Computed values

When the aqueous cleavage of the Ge-H bond of GeH(GeH3)2-H (a cluster model of germanium) by acid hydrolysis with H3O⁺ (direct mechanism with no adduct intermediate, 3 additional explicit waters, etchant concentration 1 mol/L) is calculated with ωB97M-V/C-PCM//B3LYP-D4 (remark: this method missed its lab check; the change with temperature is unreliable; ωB97M-V's barriers for Ge and SiGe are far above those from measured etch rates), the log10(k$_{Eyring}$/s⁻¹) per bond at 80 °C with 1 mol/L etchant is -10.5 and the log10(k$_{Eyring}$/s⁻¹) per bond at 160 °C with 1 mol/L etchant is -7.8.
When the reaction Si(OH)F$_{2}$-SiH$_{3}$ + HF (Si-Si cleavage, aqueous, Si cluster model) (3 additional explicit H₂O, etchant at 1 mol L⁻¹, associative reaction path) is calculated with PBE0-D3(BJ)/SMD//B3LYP-D4 (remark: this method missed its lab check; the change with temperature is unreliable), the log10(k$_{Eyring}$/s⁻¹) per bond at 80 °C with 1 mol/L etchant is -3.0.
When the aqueous cleavage of the Si-C bond of Si(OH)3-C2H5 (a cluster model of a low-k film, as made or after a plasma) by HF (3 additional explicit H₂O, etchant at 1 mol L⁻¹, associative reaction path) is calculated with LC-ωPBE-D3(BJ)/SMD//B3LYP-D4 (remark: this method missed its lab check; the change with temperature is unreliable), the log10(k$_{Eyring}$/s⁻¹) per bond at 80 °C with 1 mol/L etchant is -13.2.
When the aqueous cleavage of the Si-O bond of SiF2-O in the ring SiF2O(SiH2O)3 (a cluster model of SiO2) by water (associative mechanism, in pure water, 3 extra water molecules treated explicitly) is calculated with r2SCAN-D4/SMD//B3LYP-D4 (remark: this method missed its lab check; the change with temperature is unreliable), the base-10 logarithm of the per-bond Eyring rate (s⁻¹) in neat water at 80 °C is 5.7 and the base-10 logarithm of the per-bond Eyring rate (s⁻¹) in neat water at 160 °C is 5.4.
We ran PBE0-D3(BJ)/SMD//B3LYP-D4 on the cleavage of the Si–N bond of the silicon nitride cluster model Si(NH$_{2}$)(OH)$_{2}$-N(SiH$_{3}$)$_{2}$ by HF in aqueous solution (3 additional explicit H₂O, etchant at 1 mol L⁻¹, associative reaction path) (remark: this method missed its lab check; the change with temperature is unreliable; probably overstates the barrier, as another protonated group would leave first; a lower path may exist; ωB97M-V's Si-N barriers are far below those from measured etch rates) and found that its log10(k$_{Eyring}$/s⁻¹) per bond at 80 °C with 1 mol/L etchant is 2.4.
We ran r2SCAN-D4/SMD//B3LYP-D4 on the aqueous cleavage of the Si-N bond of SiH-NH at a corner of the cage Si4(NH)6, whose other corners bear H (a cluster model of silicon nitride) by OH⁻ (3 further explicit waters, etchant at 1 mol/L, associative path) (remark: this method missed its lab check; the change with temperature is unreliable; ωB97M-V's Si-N barriers are far below those from measured etch rates) and found that its log10(k$_{Eyring}$/s⁻¹) per bond at 80 °C with 1 mol/L etchant is 4.9.
We ran LC-ωPBE-D3(BJ)/SMD//B3LYP-D4 on Si-Si bond cleavage in SiH(OSiH$_{3}$)(SiH$_{3}$)-SiH$_{3}$ (a cluster model of the native oxide on silicon) by HF$_{2}$⁻ in aqueous solution (3 additional explicit H₂O, etchant at 1 mol L⁻¹, associative reaction path) (remark: this method missed its lab check; the change with temperature is unreliable; rough, as its top isn't a saddle) and found that its log10(k$_{Eyring}$/s⁻¹) per bond at 80 °C with 1 mol/L etchant is -1.8.
We ran r2SCAN-D4/SMD//B3LYP-D4 on the aqueous cleavage of the Hf-O bond of Hf(OH)3-OY(OH)2(H2O) (a cluster model of doped or mixed HfO2) by HF (3 additional explicit H₂O, etchant at 1 mol L⁻¹, path starting with binding of the new group at the metal center) (remark: this method missed its lab check; the change with temperature is unreliable; the metal has fewer neighbors than in many solids, so may react far more easily than its film; the metal may hold too few waters; ωB97M-V's barriers on metals are below measured ones; forms with a further bridge, which can be much lower, were left out) and found that its log10(k$_{Eyring}$/s⁻¹) per bond at 80 °C with 1 mol/L etchant is 4.4.
We ran DLPNO-CCSD(T)/CBS//B3LYP-D4 plus ωB97M-V/SMD solvation on the aqueous reaction Si(OH)$_{3}$-NH$_{2}$ + OH⁻ (Si–N scission, SiN_x cluster model) (3 additional explicit H₂O, etchant at 1 mol L⁻¹, associative reaction path) (remark: this method missed its lab check; the change with temperature is unreliable; ωB97M-V's Si-N barriers are far below those from measured etch rates) and found that its log10(k$_{Eyring}$/s⁻¹) per bond at 80 °C with 1 mol/L etchant is 4.7.
When the oxidative attack of H$_{2}$O$_{2}$ on the Si–Si bond of SiF$_{3}$–SiH$_{3}$ (a cluster representing silicon) in water (reactants plus 3 explicit H2O, etchant conc. 1 M, multistep oxidative route) is calculated with DLPNO-CCSD(T)/CBS//B3LYP-D4 plus ωB97M-V/SMD solvation (remark: this method missed its lab check; the change with temperature is unreliable), the log10(k$_{Eyring}$/s⁻¹) per bond at 80 °C with 1 mol/L etchant is 1.6.
When the aqueous cleavage of the Ga-O bond of [Ga(OH)3-OSi(OH)3]⁻ (a cluster model of a silicate of Ga) by HF (3 further explicit waters, etchant at 1 mol/L, a path on which the metal first binds the new group) is calculated with PBE0-D3(BJ)/SMD//B3LYP-D4 (remark: this method missed its lab check; the change with temperature is unreliable; the metal has fewer neighbors than in many solids, so may react far more easily than its film; the metal may hold too few waters; ωB97M-V's barriers on metals are below measured ones; forms with a further bridge, which can be much lower, were left out), the log10(k$_{Eyring}$/s⁻¹) per bond at 80 °C with 1 mol/L etchant is 4.3.
When the aqueous cleavage of the Si-B bond of SiH2(OH)-BH3⁻ (a cluster model of boron-doped silicon) by water (direct pathway with no adduct intermediate, in pure water, 3 extra water molecules treated explicitly) is calculated with r2SCAN-D4/SMD//B3LYP-D4 (remark: this method missed its lab check; the change with temperature is unreliable), the base-10 logarithm of the per-bond Eyring rate (s⁻¹) in neat water at 80 °C is -5.9 and the base-10 logarithm of the per-bond Eyring rate (s⁻¹) in neat water at 160 °C is -3.9.
When the cleavage of the Si–C bond in Si(OH)$_{3}$-CH$_{2}$SiH$_{3}$ (model cluster for SiC or SiCO) by aqueous OH⁻ (3 additional explicit H₂O, etchant at 1 mol L⁻¹, associative reaction path) is calculated with r2SCAN-D4/SMD//B3LYP-D4 (remark: this method missed its lab check; the change with temperature is unreliable), the log10(k$_{Eyring}$/s⁻¹) per bond at 80 °C with 1 mol/L etchant is -2.0.
We ran PBE0-D3(BJ)/SMD//B3LYP-D4 on the aqueous cleavage of the Si-O bond of SiF-O at a corner of the cage Si4O6, whose other corners bear H (a cluster model of SiO2) by acid hydrolysis with H3O⁺ (3 additional explicit H₂O, etchant at 1 mol L⁻¹, associative reaction path) (remark: this method missed its lab check; the change with temperature is unreliable; probably too high, as the hydronium must stay beside the bond) and found that its log10(k$_{Eyring}$/s⁻¹) per bond at 80 °C with 1 mol/L etchant is 1.4 and its log10(k$_{Eyring}$/s⁻¹) per bond at 160 °C with 1 mol/L etchant is 1.6.
When H$_{3}$O⁺-mediated Sn–O bond hydrolysis in Sn(OH)$_{3}$–OSn(OH)$_{3}$ (SnO$_{2}$ cluster model) in aqueous solution (1 further explicit water, etchant at 1 mol/L, hydrolysis) is calculated with ωB97M-V/C-PCM//B3LYP-D4 (remark: this method missed its lab check; the change with temperature is unreliable; the metal has fewer neighbors than in many solids, so may react far more easily than its film; the metal may hold too few waters; with so few waters the separated reactants lie too high, so the etchant seems too reactive; ωB97M-V's barriers on metals are below measured ones; forms with a further bridge, which can be much lower, were left out), the log10(k$_{Eyring}$/s⁻¹) per bond at 80 °C with 1 mol/L etchant is 4.9 and the log10(k$_{Eyring}$/s⁻¹) per bond at 160 °C with 1 mol/L etchant is 6.5.
We ran ωB97M-V/C-PCM//B3LYP-D4 on Si–O bond cleavage in Si(OH)$_{3}$-OZr(OH)$_{3}$ (zirconium silicate cluster model) by HF with H$_{3}$O⁺ in aqueous solution (3 extra explicit H2O, [preassociated etchant] = 1 M, associative mechanism) (remark: this method missed its lab check; the change with temperature is unreliable; the metal has fewer neighbors than in many solids, so may react far more easily than its film; the metal may hold too few waters; forms with a further bridge, which can be much lower, were left out) and found that its base-10 logarithm of the per-bond Eyring rate in s⁻¹ at 80 °C and a pre-associated etchant concentration of 1 mol L⁻¹ is 6.4.
When N(CH$_{3}$)$_{4}$⁺-assisted Si–O cleavage by aqueous OH⁻ in the Si(OH)$_{2}$F-OSi(OH)$_{3}$ model of SiO$_{2}$ (3 extra explicit H2O, [preassociated etchant] = 1 M, associative mechanism) is calculated with ωB97M-V/C-PCM//B3LYP-D4 (remark: this method missed its lab check; the change with temperature is unreliable), the base-10 logarithm of the per-bond Eyring rate in s⁻¹ at 80 °C and a pre-associated etchant concentration of 1 mol L⁻¹ is 5.7.
When the aqueous Ge(SiH$_{3}$)(OH)$_{2}$-SiH$_{3}$ + HF reaction (Ge–Si cleavage, SiGe cluster model) (3 additional explicit H₂O, etchant at 1 mol L⁻¹, associative reaction path) is calculated with r2SCAN-D4/SMD//B3LYP-D4 (remark: this method missed its lab check; the change with temperature is unreliable; ωB97M-V's barriers for Ge and SiGe are far above those from measured etch rates), the log10(k$_{Eyring}$/s⁻¹) per bond at 80 °C with 1 mol/L etchant is -9.8.
We ran ωB97M-V/C-PCM//B3LYP-D4 on Zr-O bond breaking by HF$_{2}$⁻(aq) in ZrO$_{2}$ modeled as a ZrF$_{3}$-OZr(OH)$_{3}$ cluster (3 additional explicit H₂O, etchant at 1 mol L⁻¹, path starting with binding of the new group at the metal center) (remark: this method missed its lab check; the change with temperature is unreliable; the metal has fewer neighbors than in many solids, so may react far more easily than its film; the metal may hold too few waters; ωB97M-V's barriers on metals are below measured ones; forms with a further bridge, which can be much lower, were left out) and found that its log10(k$_{Eyring}$/s⁻¹) per bond at 80 °C with 1 mol/L etchant is 5.3.
We ran ωB97M-V/C-PCM//B3LYP-D4 on the aqueous cleavage of the Si-N bond of Si(NHSiH3)3-NH2 (a cluster model of silicon nitride) by HO2⁻ (keeping its O-O bond) (3 additional explicit H₂O, etchant at 1 mol L⁻¹, associative reaction path) (remark: this method missed its lab check; the change with temperature is unreliable; ωB97M-V's Si-N barriers are far below those from measured etch rates) and found that its log10(k$_{Eyring}$/s⁻¹) per bond at 80 °C with 1 mol/L etchant is 2.6.
When the aqueous cleavage of the Si-H bond of Si(SiH3)3-H (a cluster model of silicon) by OH⁻ with N(CH3)4⁺ (3 extra explicit H2O, [preassociated etchant] = 1 M, associative mechanism) is calculated with r2SCAN-D4/SMD//B3LYP-D4 (remark: this method missed its lab check; the change with temperature is unreliable), the base-10 logarithm of the per-bond Eyring rate in s⁻¹ at 80 °C and a pre-associated etchant concentration of 1 mol L⁻¹ is 1.0.
We ran LC-ωPBE-D3(BJ)/SMD//B3LYP-D4 on the aqueous cleavage of the Ti-N bond of Ti(OOH)(OH)2-NHTi(OH)3 (a cluster model of titanium nitride in peroxide) by H3PO4 (3 additional explicit H₂O, etchant at 1 mol L⁻¹, path starting with binding of the new group at the metal center) (remark: this method missed its lab check; the change with temperature is unreliable; the metal has fewer neighbors than in many solids, so may react far more easily than its film; the metal may hold too few waters; ωB97M-V's barriers on metals are below measured ones; forms with a further bridge, which can be much lower, were left out) and found that its log10(k$_{Eyring}$/s⁻¹) per bond at 80 °C with 1 mol/L etchant is 7.5 and its log10(k$_{Eyring}$/s⁻¹) per bond at 160 °C with 1 mol/L etchant is 6.5.
We ran LC-ωPBE-D3(BJ)/SMD//B3LYP-D4 on Ge–Si bond oxidation in Ge(SiH$_{3}$)F$_{2}$-SiH$_{3}$ (SiGe model cluster) by aqueous HO$_{2}$⁻ (reactants plus 3 explicit H2O, etchant conc. 1 M, multistep oxidative route) (remark: this method missed its lab check; the change with temperature is unreliable; ωB97M-V's barriers for Ge and SiGe are far above those from measured etch rates) and found that its log10(k$_{Eyring}$/s⁻¹) per bond at 80 °C with 1 mol/L etchant is 1.3.
We ran ωB97M-V/C-PCM//B3LYP-D4 on the aqueous cleavage of the Ge-S bond of Ge(OH)3-SGeH3 (a cluster model of sulfur-passivated germanium) by water (associative mechanism, in pure water, 3 extra water molecules treated explicitly) (remark: this method missed its lab check; the change with temperature is unreliable) and found that its base-10 logarithm of the per-bond Eyring rate (s⁻¹) in neat water at 80 °C is -2.5 and its base-10 logarithm of the per-bond Eyring rate (s⁻¹) in neat water at 160 °C is -1.6.